Co3Mn10N13 (C2/m) was studied in r2SCAN meta-GGA, where its volume equals 9 Å³/atom.

Within r2SCAN meta-GGA, WIrB4 (P-6m2) is found to have a shear modulus of 192 GPa and a Young's modulus of 479 GPa.

a MoTc4Si3(001) slab (C2/m) was studied in r2SCAN meta-GGA, where its work function equals 4.3 eV.

Sr2AlSiBO7 (P2_1) was studied in HSE06 hybrid DFT, where its theoretical least direct gap equals 6.41 eV.

As measured, YFeO3 (Pnma) has a band gap of 2.6 eV (n-type electrode) and a band gap of 2.6 eV. As measured, YFeO3 (perovskite, Pnma) has a density of 5.667 g/cm³ (from unit-cell volume). YFeO3 (R3c) was studied in r2SCANh, where its theoretical least direct gap equals 3.46 eV, its theoretical band gap with spin-orbit coupling equals 3.41 eV, its density equals 5.54 g/cm³ and its energy above competing phases equals 49 meV/atom.

Within r2SCAN+rVV10, PbBi3 (R-3m) is found to have a spin polarisation of the current, negative for the minority spin of 0.00 %, a root-mean-square Fermi velocity of 6.72 10⁵ m/s, a lowest plasma frequency of any direction of 3.99 eV, a resistivity times mean free path of 21.7 10⁻¹⁶ Ω m², a resistivity times mean free path, along the best axis of 19.5 10⁻¹⁶ Ω m² and a resistivity times mean free path, along the worst axis of 23.0 10⁻¹⁶ Ω m².

NaSr6Mg23 (Fm-3m) was studied in r2SCAN meta-GGA, where its volume equals 28 Å³/atom.

Within r2SCAN+rVV10, the (120) surface of Bi2OI4 (P-1) is found to have a surface energy of 0.2 J/m2.

Within HSE06 with spin-orbit coupling, Bi2Te3 (R-3m) is found to have a band gap by HSE06 with spin-orbit coupling of 0.26 eV, an inversion energy by HSE06 (negative if inverted) of -0.50 eV and a topological band gap by HSE06 of 0.26 eV.

Within r2SCAN meta-GGA, the (40-41) surface of Ag3Au3Ge4Si6P12 (R3m) (remark: may be polar) is found to have a surface energy of 1.0 J/m2.

CsPdTe (Pnma) was studied in r2SCAN meta-GGA, where its theoretical band gap equals 0.0 eV.

ScHf3Be4Ge4 (P-6m2) was studied in DFT (PBEsol), where its net moment equals 0.0 μB/atom.

Within r2SCAN meta-GGA, NbMoCH (P4/mmm) is found to have a volume of 10 Å³/atom.

Within r2SCAN+rVV10, K3BaPr4CuSeS8 (Pmm2) (remark: 4f moments left out) is found to have a net moment of 0.0 μB/atom.

Ni9O14 (P-1) was studied in r2SCAN+U, where its shear modulus equals 75 GPa and its Young's modulus equals 190 GPa.

GeSi8As7 (P2/m) was studied in r2SCAN meta-GGA, where its lattice thermal conductivity along a at 300 K by the Boltzmann equation in r2SCAN equals 14.80 W/(m K), its lattice thermal conductivity along b at 300 K by the Boltzmann equation in r2SCAN equals 52.17 W/(m K), its lattice thermal conductivity along c at 300 K by the Boltzmann equation in r2SCAN equals 19.49 W/(m K), its free path beyond which half of the heat is carried at 300 K by the Boltzmann equation in r2SCAN equals 306.5 nm, its mean lattice thermal conductivity with one isotope of each element at 300 K by the Boltzmann equation in r2SCAN equals 25.56 W/(m K) and its share of the heat-carrying phonons' scattering that is by four-phonon collisions at 300 K by the Boltzmann equation in r2SCAN equals 6.0 %.